DFT results

## monoclinic HfMoPtS<sub>6</sub> [Cm, monoclinic]
BEEF-vdW results
remark: doubtful: it includes the strain energy of another functional's geometry
formation energy: -0.77 eV atom⁻¹

## rhombohedral Rh<sub>4</sub>Fe [R-3m, rhombohedral]
BEEF-vdW results
remark: doubtful: it includes the strain energy of another functional's geometry
formation energy: 0.03 eV atom⁻¹

## monoclinic GaSb<sub>3</sub>S<sub>2</sub>Se<sub>2</sub>Te<sub>2</sub> [Cm, monoclinic]
r2SCAN+D3(BJ) results
formation energy: -0.29 eV atom⁻¹

## tetragonal In<sub>2</sub>CS [I-42d, tetragonal]
PBEsol+D3 results
formation energy: 0.09 eV atom⁻¹

## tetragonal LiSc<sub>2</sub>CSn [P4/mmm, tetragonal]
LAK results
formation energy: -0.46 eV atom⁻¹

## cubic Cd<sub>3</sub>GeTe<sub>4</sub> [Pm-3m, cubic]
HSE06 results
formation energy: -0.30 eV atom⁻¹

## rhombohedral MgHf<sub>2</sub>N [R3m, rhombohedral]
HSE06 results
remark: doubtful: it includes the strain energy of another functional's geometry
formation energy: -0.93 eV atom⁻¹

## monoclinic AlGeTe<sub>3</sub> [P2<sub>1</sub>/m, monoclinic]
r2SCAN results
remark: doubtful: it includes the strain energy of another functional's geometry
formation energy: -0.20 eV atom⁻¹

## monoclinic FeIrZn<sub>4</sub> [C2/m, monoclinic]
PET-OMat-S (machine-learned potential) results
formation energy: -0.08 eV atom⁻¹

## tetragonal NbRu<sub>5</sub>NiAl<sub>5</sub> [I-4m2, tetragonal]
SevenNet-l3i5 (machine-learned potential) results
formation energy: -0.68 eV atom⁻¹

## wurtzite HgS [P63mc]
PET-OMat-S (machine-learned potential) results
formation energy: -0.12 eV atom⁻¹
expt.: HgS (P3121): formation enthalpy = -58.2 kJ/mol (298 K, red form)

## Ba2OsAs2 [I4/mmm]
PBEsol results
formation energy: -0.22 eV atom⁻¹

## hexagonal Sc<sub>4</sub>GaC<sub>2</sub>Sb [P-6m2, hexagonal]
PET-OMat-S (machine-learned potential) results
formation energy: -0.67 eV atom⁻¹

## hexagonal Sb<sub>3</sub>S<sub>3</sub>O [P6<sub>3</sub>/m, hexagonal]
r2SCAN results
formation energy: -0.41 eV atom⁻¹

## tetragonal CaZrNb<sub>2</sub>O<sub>8</sub> [I-4m2, tetragonal]
PBEsol results
formation energy: -2.97 eV atom⁻¹

## trigonal Ca<sub>2</sub>YTe<sub>3</sub> [P-3m1, trigonal]
LDA results
remark: doubtful: it includes the strain energy of another functional's geometry
formation energy: -1.58 eV atom⁻¹

## rhombohedral Ti<sub>4</sub>WC<sub>4</sub>N [R-3m, rhombohedral]
PBEsol results
formation energy: -0.98 eV atom⁻¹

## rhombohedral Ga<sub>2</sub>B<sub>2</sub>N<sub>3</sub>As [R3m, rhombohedral]
HSE06 results
remark: doubtful: it includes the strain energy of another functional's geometry
formation energy: -0.31 eV atom⁻¹

## C10H8Br2F2Sb2Ni [P-1]
HSE06 results
remark: doubtful: it includes the strain energy of another functional's geometry
formation energy: -0.04 eV atom⁻¹

## tetragonal Ni<sub>4</sub>GaSn<sub>2</sub>Sb [I4/mmm, tetragonal]
PET-OMat-S (machine-learned potential) results
formation energy: 0.07 eV atom⁻¹

## trigonal SrZrWO<sub>6</sub> [P312, trigonal]
SCAN results
remark: doubtful: it includes the strain energy of another functional's geometry
formation energy: -3.11 eV atom⁻¹

## WHfS2Te2 [P-3m1]
BEEF-vdW results
remark: doubtful: it includes the strain energy of another functional's geometry
formation energy: -0.54 eV atom⁻¹

## monoclinic Mo<sub>5</sub>Ru<sub>3</sub>Ni<sub>2</sub> [Cm, monoclinic]
PET-OMat-S (machine-learned potential) results
formation energy: 0.10 eV atom⁻¹

## rhombohedral HgZn<sub>3</sub>S<sub>4</sub> [R3m, rhombohedral]
GAM results
formation energy: -0.47 eV atom⁻¹